* tetragonal Ga4GeSb2Se in #82, (112) surface: r²SCAN+rVV10 (remark: may be polar) surface energy γ 0.77 J/m^2